Crystal & Symmetry & Method & Calculated smallest direct gap [eV] \\
\hline
AuK$_2$P & Cmcm & r²SCAN & 1.128 \\